compound & space group & functional & size of the longitudinal piezoelectric coefficient d along c [pC/N] \\
\hline
WHfLi$_2$N$_4$ & Pc & r²SCAN, for one domain at 0 K & 22.5 \\
trisodium phosphate & I$\bar{4}$2m & r²SCAN, for one domain at 0 K & 0.0 \\
10H-SiC & P3m1 & r²SCAN, for one domain at 0 K & 0.1 \\
AlN & F-43m & r²SCAN, for one domain at 0 K & 0.0 \\
CuCaLiSiS$_4$ & I$\bar{4}$ & r²SCAN, for one domain at 0 K & 0.0 \\
Sc6Ti2O13 & Amm2 & r²SCAN, for one domain at 0 K & 0.5 \\
TaMg$_2$LiN$_3$F & Amm2 & r²SCAN, for one domain at 0 K & 9.8 \\
CsNbO2F2 & Pc & r²SCAN, for one domain at 0 K & 103.3 \\
R-phase bismuth ferrite & - & r²SCAN+U+rVV10, for one domain at 0 K & 14.9 \\
Si2C5 & Pna21 & r²SCAN, for one domain at 0 K & 3.2 \\
wurtzite BeO & P63mc & PBEsol, for one domain at 0 K & 1.0 \\
barium zincate & P3$_1$21 & r²SCAN, for one domain at 0 K & 0.0 \\
MnMg$_4$Te$_4$S & I$\bar{4}$ & r²SCAN+rVV10, for one domain at 0 K & 0.0 \\
LiAl2TaN4 & Pmn21 & r²SCAN, for one domain at 0 K & 9.4 \\
wurtzite lanthanum nitride & - & r²SCAN, for one domain at 0 K & 82.7 \\
FeMg$_2$LiO$_4$ & Pmn2$_1$ & r²SCAN+U+rVV10, for one domain at 0 K & 30.6 \\
chalcopyrite beryllium silicon nitride & - & r²SCAN, for one domain at 0 K & 0.0 \\
La$_4$Ba$_3$O$_9$ & R3 & r²SCAN, for one domain at 0 K & 8.0 \\
rhombohedral barium titanate & - & PBEsol, for one domain at 0 K & 14.6 \\
cesium tantalate & P4mm & r²SCAN, for one domain at 0 K & 6.5 \\
zinc silicate & Pc & r²SCAN, for one domain at 0 K & 7.0 \\
LiSrAsO4 & P31c & r²SCAN, for one domain at 0 K & 0.8 \\
MoBa$_2$O$_5$ & P2$_1$2$_1$2$_1$ & r²SCAN, for one domain at 0 K & 0.0 \\